DFT results

Compound & Case & Method & Remark & Oxygen K-edge XAS onset (0.25 Mb cross-section threshold) [eV] & Absorption-weighted mean photon energy ⟨E⟩ at the O K edge from 528 to 548 eV [eV] & O K-edge XAS peak position (1st of 4 peaks) [eV] & E$_{peak}$ (O K-edge XAS, 2nd of 4 peaks) [eV] & Energy position of peak 3 of 4 in the O K-edge absorption spectrum [eV] & Energy of the 4th of 4 peaks in the oxygen K-edge X-ray absorption spectrum [eV] \\
\hline
low-density a-InGaZnO$_4$ (ρ = 4.75 g/cm³) & O atom (neighbours Ga at 1.82 Å (which has 4 O), Zn at 1.95 Å (4 O), In at 2.08 Å (5 O)), defect-free, melt-quenched sample 4, broadened by 1 eV, energy scale aligned to the experimental peak of ZnO & LAK with a full core hole on r2SCAN geometries & such values missed their lab check; a learned potential made the glass & 531.75 & 538.64 & 533.9 & 535.9 & 539.3 & 541.3 \\